DFT results

La2YAlO6 [P21/c]; MACE-MPA-0 (machine-learned potential); isotropic aggregate VS: 3.394 km/s; Debye temperature derived from elastic moduli: 477.0 K
Ta4CN [No. 12], N_C⁰, 36-atom supercell; HSE06; DOS near EF (about ±0.4 eV): 0.338 states/eV per atom
RhNi3Al4(110) slab [No. 123], 8.2-Å-thick slab; PET-OMat-S (machine-learned potential); surface energy σ: 1.57 J m⁻²
GaAl2N3(100) slab [No. 12], 12.3-Å-thick slab; r2SCAN; surface energy σ: 1.28 J m⁻²
ZrSnS3Se [Pmn21], sheet, 2 layers; rMS-RPBEl (remark: doubtful); conduction band minimum below the vacuum level: 5.89 eV
SrHfO3 [Cmcm], Re substituting for Sr (8-fold site), 1 in 8; PBEsol (remark: doubtful: the cell's symmetry or starting geometry may have kept it from a lower structure); substitution energy E_sub: 9.66 eV
Fe5AgPt3Ni [No. 25]; HISS; magnetic moment per atom: 1.80 Bohr magnetons per atom
TaNi5 [P2/m]; r2SCAN; mean atomic volume: 11.5 Å³/atom